{"compound": "cubic trimolybdenum silicide (Mo₃Si)", "space_group": "Pm3̄n", "system": "vacancy-mediated In diffusion, on Mo's site, paired with a vacancy of Mo, rich limits set by the pure elements or spontaneous vacancies, ignoring other compounds", "method": "DFT (r2SCAN)", "remark": "this method missed its lab check; an upper bound; diffusion in real samples may be far faster", "Q with thermal equilibrium vacancies (Mo-rich limit) [eV]": 4.13, "Q with thermal equilibrium vacancies (Si-rich limit) [eV]": 3.69}
{"compound": "zinc-blende gallium(III) arsenide", "space_group": "F4̄3m", "system": "Mg at the Ga position neighboring Si at the Ga position (MgGa–SiGa), charge 0, atom: Mg with 4 As at 2.53 to 2.57 Å, part of the defect", "method": "PBEsol ΔSCF on r2SCAN geometries", "remark": "such values missed their lab check, which had only other elements; one k-point can split like atoms by about 0.3 eV; the frozen core may make Mg's shifts 10 to 20% too large", "Mg 2p binding energy minus that of magnesium substituting for gallium in charge state -1 [eV]": 0.29}
{"compound": "α-Al₂O₃(0001) surface without adsorbates", "system": "band of the Al-O stretch of O bonded to two Al and Hf (mixed with the Al-O stretch of O bonded to three Al and Hf; one mode per cell) at the reacting site before the step HfCl3* → HfCl2* + Cl* (earlier: HfCl4 dissociates at its bond to Cl), 1.4 nm² cell", "method": "rev-vdW-DF2", "remark": "not checked against measurements; other bonds also changed, which the equation doesn't show; less sure, as it couples to atoms that were held", "infrared intensity I⊥ (per cell, field perpendicular to the surface plane) [km/mol]": 58}
{"compound": "gaseous Ni(OH)(hfac)", "system": "name: (hexafluoroacetylacetonato)(hydroxo)nickel", "method": "r2SCAN-D4//ωB97X-D3(BJ)", "remark": "not checked against measurements", "vertical electron affinity EA_v [eV]": 2.08, "EA_ad [eV]": 2.16, "anion vertical detachment energy [eV]": 2.57}
{"compound": "α-cristobalite SiO₂(101) with a single-silanol density of 4.9 nm⁻²", "system": "band of the bend of OH bonded to Si (mixed with the Si-O stretch of OH bonded to Si; motion of the slab's own bonds; 5 modes per cell) at the reacting site after the step Zr-O-H* + HfCl4 → Zr-O-HfCl3* + HCl (earlier: ZrCl4 binds at O-H and loses Cl as HCl, then H2O replaces the grafted group's Cl with OH, releasing HCl (three times)), 1.6 nm² cell", "method": "DFT-PBEsol", "remark": "not checked against measurements; the product may have lower forms", "infrared intensity I⊥ (per cell, field perpendicular to the surface plane) [km/mol]": 210}
{"compound": "the gas-phase dissociative ionization e⁻ + VEtCl3 → VEtCl2⁺ + Cl + 2 e⁻", "method": "CCSD(T)//ωB97X-D3(BJ)", "remark": "not checked against measurements; some of this molecule's thresholds have a large triples correction", "0 K thermochemical limit for the reaction [eV]": 11.49}
{"compound": "amorphous ZrO₂ film on amorphous Al₂O₃", "system": "O atom (bonded to 1 H at 1.01 Å, 1 Al at 1.82 Å and 1 Zr at 2.41 Å; bonded to the added H; 1.0 Å into the amorphous Al2O3 from the interface) at interstitial H (charge +1; 1.8 Å into the amorphous Al2O3 from the interface) in a stack", "method": "hybrid DFT (HSE06)", "remark": "one small model of the interface", "ground-state IAO charge of O [e]": -0.80}
{"compound": "TaBr₅(a) → TaBr₄(a) + Br(a) on Al-terminated Al₃Ta(110) predosed to a coverage of 17.2 H atoms/nm²", "system": "1.4 nm² cell", "method": "RPBE//rev-vdW-DF2", "remark": "the saddle has no imaginary mode on a rigid slab; the surface itself rearranges; the layer rearranges into a higher form than its reference, and a lower one may exist; the search may have missed a lower arrangement of the layer; may include a further rebuilding of the surface; any barrier to entering the layer is left out; the saddle is mainly another motion than the bond's breaking", "saddle-point energy with respect to the gaseous reactant [eV]": 0.26}
{"compound": "aqueous HF cleavage of the B-N bond of the B(NH₂)₂-NHB(NH₂)₂ cluster, a model of boron nitride", "system": "3 further explicit waters, etchant at 1 mol/L, associative path", "method": "r2SCAN-D4/SMD//B3LYP-D4", "remark": "this method missed its lab check; probably overstates the barrier, as another protonated group would leave first", "Gibbs free energy barrier at 25 °C (largest rise from the reactants or any preceding minimum) [kJ mol⁻¹]": 39.8, "decadic logarithm of the Eyring–Polanyi rate per bond in s⁻¹ at 25 °C with etchant at 1 mol dm⁻³": 5.8}
{"compound": "clean platinum (111) surface", "system": "ordered monolayer of the phosphonic acid C4H11O3P (R-PO(OH)2 → RPO3H* + ½ H2, R = butyl), 4.28 molecules per nm², 2 per cell", "method": "optB88-vdW on rev-vdW-DF2 geometries", "remark": "not checked against measurements", "reaction energy per molecule relative to the uncoated surface and gas-phase molecules (negative = favorable) [eV]": -1.28}
{"compound": "wurtzite aluminum nitride", "space_group": "P6₃mc", "system": "C at the N position neighboring O at the N position (CN–ON), charge -1, spin 1/2, about Cs symmetry, nucleus: C with 4 Al at 1.89 to 1.90 Å, part of the defect, 3.57 Å from the atom with the most spin", "method": "r2SCAN on HSE06 geometries", "remark": "this charge is never the stable one; rough, as it's sensitive to the k-mesh; in a test radical the isotropic part was over 25% off the all-electron value", "isotropic ¹³C hyperfine coupling constant [MHz]": 5.48, "dipolar ¹³C hyperfine coupling constant T (A∥ = a_iso + 2T) [MHz]": 0.55}
{"compound": "luzonite-type Ga₃AlAs₄", "system": "Ca at the Ga position (CaGa), an ordered alloy", "method": "DFT (r2SCAN)", "net atomic charge of Ca from Bader analysis, defect charge state 0 [e]": 1.41, "net atomic charge of Ca from Bader analysis, defect charge state -1 [e]": 1.40}
{"compound": "bare Ru(0001) surface", "system": "C atom (bonded to 3 H and C) of intact adsorbed BuPO3H2, coverage 0.63 per nm²", "method": "r2SCAN+rVV10", "min. C-H bond distance [Å]": 1.09, "maximum bond distance r_max(C–H) [Å]": 1.10, "bond length d(C-C) [Å]": 1.52, "height relative to the topmost heavy atom of the surface before adsorption [Å]": 3.4}
{"compound": "Ir (fcc) sigma-9 (114)[11̄0] symmetric tilt boundary containing Ru", "system": "one solute atom per 1.25 nm²", "method": "DFT (r2SCAN)", "remark": "not checked against measurements; the parted cell's thin grains changed as it relaxed", "energy change on moving the solute from a substitutional site in bulk Ir to its most stable site on either fracture surface [eV]": -0.11}
{"compound": "diffusion of the interstitial C along the Σ9 (221)[1-10] symmetric tilt grain boundary in CsCl-type RuAl", "method": "DFT-PBEsol", "remark": "not checked against measurements", "segregation energy relative to the same defect in bulk RuAl (negative = favourable) [eV]": -0.97}
{"compound": "amorphous In-Ga-Zn oxide (In:Ga:Zn = 2:1:3)", "system": "In atom (bonded to 6 O at 2.14 to 2.25 Å), defect-free, quenched sample 5", "method": "HSE06 on r2SCAN geometries", "remark": "such values missed their lab check, which had only other elements; a learned potential made the glass", "¹¹⁵In NQCC (C_Q) [MHz]": 120}
{"compound": "substitutionally Ti-doped Zn₂SnO₄ (P₄₁₂₂) (25% of Sn sites, 3.1×10²¹ cm⁻³)", "system": "periodic array of neutral dopants, at the undoped r2SCAN lattice, no spin-orbit coupling", "method": "DFT (r2SCAN)", "remark": "the same calculation in HSE06 missed its lab check", "theoretical doping-induced band gap change between the host-like band edges [eV]": 0.331}
{"compound": "second saddle point for aqueous scission of the Zr-O bond in ZrF₃-OSi(OH)₃ by HF (Zr silicate cluster model)", "system": "3 further explicit waters, etchant at 1 mol/L, a path on which the metal first binds the new group; at this point: H transfer", "method": "ωB97M-V/SMD//B3LYP-D4", "Zr(central)–O(leaving) Wiberg index": 0.39, "charge of the central Zr in Knizia's intrinsic atomic orbital scheme [e]": 1.91, "leaving-oxygen IAO charge [e]": -0.93}
{"compound": "gas-phase ligand exchange Ir(acac)(cod) + Al(CH3)2Cl → Ir(cod)Cl + Al(acac)(CH3)2", "system": "acac: acetylacetonate, cod: 1,5-cyclooctadiene", "method": "ωB97X-D3(BJ)", "reaction entropy ΔSr (298 K, 1 bar) [J/(mol K)]": 10.0, "ΔZPE of reaction [kJ mol⁻¹]": -0.2}
{"compound": "Langmuir–Hinshelwood reaction between Mo(NH₂)Cl₅* and H* giving Mo(NH₂)Cl₄* and HCl* on Mo/N-terminated beta-Mo₂N(001)", "method": "optB88-vdW//rev-vdW-DF2", "remark": "the same calculation in rev-vdW-DF2 missed its lab check; a much lower path may exist; only an estimate, as no saddle converged", "energy barrier measured from the isolated adsorbed reactants [eV]": 1.25}
{"compound": "amorphous oxide of In and Ga in the atomic ratio 1:1", "system": "O atom (bonded to 3 In and 1 Ga at 1.87 to 2.60 Å), defect-free, quenched sample 8", "method": "DFT (r2SCAN)", "remark": "such values missed their lab check; a learned potential made the glass", "¹⁷O quadrupolar coupling constant C_Q [MHz]": 3.53, "EFG asymmetry parameter η": 0.85}
{"compound": "amorphous indium gallium zinc oxide with an atomic ratio of In:Ga:Zn = 2:3:1", "system": "O atom (bonded to 1 In and 2 Ga; to 1 In, 1 Ga and 1 Zn without the defect; 2.62 Å from the defect) at interstitial H (charge -1; as H on metal; nearest metals Zn at 1.6 Å, Ga at 1.7 Å, Ga at 3.2 Å, Ga at 3.5 Å and Zn at 3.6 Å)", "method": "LAK on r2SCAN geometries", "remark": "such values missed their lab check; a learned potential made the glass; usually not the lowest form at this charge", "¹⁷O quadrupolar coupling constant C_Q [MHz]": 4.46}
{"compound": "third intermediate in the aqueous cleavage of the Ge-N bond of GeF3-NHGe(OH)3 (a cluster model of the oxidised surface of a nitride of Ge) by HF2⁻", "system": "3 further explicit waters, etchant at 1 mol/L, associative path; at this point: adduct", "method": "ωB97M-V/SMD//B3LYP-D4", "Ge(central)–N(leaving) Wiberg index": 0.58, "charge of the central Ge in Knizia's intrinsic atomic orbital scheme [e]": 1.85, "leaving-nitrogen IAO charge [e]": -0.90, "Ge-O WBO (newly formed bond)": 0.79}
{"compound": "H abstraction from adsorbed SiH₃OC(CF₃)(CHC(CF₃)(O)), giving SiH₂OC(CF₃)(CHC(CF₃)(O))* + H*, on Rh(100)", "method": "optB88-vdW//rev-vdW-DF2", "remark": "not checked against measurements", "surface reaction energy ΔE, each adsorbate in its own cell [eV]": -1.00}